Simulation summary

SrHBr [P4/nmm], (100) surface, 6.3 Å film / HSE06@PBE / theoretical bandgap energy 4.7 eV
CuInSe2 [R3m] / DFT (r2SCAN) / DOS within ~0.4 eV of E$_F$ 0.113 states/eV per atom
MoSSe, sheet / DFT (PBE) (remark: doubtful) / VBM depth below vacuum 5.3 eV
Au (111) [No. 229], 8.6 Å thick / PET-OMAD-S (machine-learned potential) / E$_{surf}$ 1.2 J/m²; vs measured: Au (fcc, Fm-3m): mean surface energy = 1.4 J/m²
Al$_2$InGa$_2$P$_3$As$_2$ (010) [No. 8], 6.0 Å thick / DFT (r2SCAN) (remark: doubtful: it includes the strain energy of another functional's geometry) / E$_{surf}$ 0.9 J/m²
3C-AlN / PBEsol+D3(BJ) / average high-frequency dielectric constant 4.671; vs measured: electronic permittivity = 4.2 (zinc blende)
B$_3$As$_2$Sb (11$\bar{2}$0) [No. 156], 7.0 Å thick / DFT (PBEsol) / E$_{surf}$ 1.4 J/m²
WSiC2 [P3m1], (11-20) surface, 9.3 Å film / DFT (PBEsol) / mean nearest-neighbour (NN) spacing 1.894 Å / film thickness measured between the outermost atomic centers 7.934 Å / min. internuclear distance 1.808 Å
intermetallic CoPd (11$\bar{2}$0) [No. 166], 5.3 Å thick / DFT (PBEsol) / mean nearest-neighbour (NN) spacing 2.434 Å / film thickness measured between the outermost atomic centers 4.055 Å / min. internuclear distance 2.342 Å
SiGe (0001) [No. 194], 6.4 Å layer with hydrogen surface passivation / GLLB-SC / theoretical minimum direct band gap 2.355 eV
intermetallic Fe$_2$PtPdNi$_8$ [No. 6] / DFT (PBE) / DOS within ~0.4 eV of E$_F$ 1.086 states/eV per atom / electron spin polarization in an energy window around E$_F$ -55.79 % / largest on-site spin moment 2.951 μ_B
Ga$_3$Al$_3$P$_5$As [No. 1], Sn atom occupying an Al lattice site ($\mathrm{Sn_{Al}}$) (next to 2 As and 2 P), sublattice concentration 1/6 / DFT (r2SCAN) (remark: doubtful: it includes the strain energy of another functional's geometry) / substitution energy 2.4 eV
InGaTe2 [P63mc], sheet, 2 layers / r²SCAN+D3(BJ)-ATM / hole conductivity effective mass (directional harmonic mean) 1.395 m₀
ScGaO3 [R3c] / DFT (PBEsol) / lattice constant a 5.166 Å / c 13.72 Å / ρ 5.111 g/cm3 / mean nearest-neighbour (NN) spacing 1.959 Å / min. internuclear distance 1.934 Å
Al$_2$O$_3$ (aluminum oxide) [No. 160], (11$\bar{2}$0) surface, 7.5 Å thick / SCAN / VBM depth below vacuum 7.0 eV
Cd$_4$S$_2$TeSe [No. 6] / Stillinger-Weber (force field) / v$_t$ (polycrystal) 2.407 km s⁻¹ / elastic Debye temperature θ$_D$ 263.3 K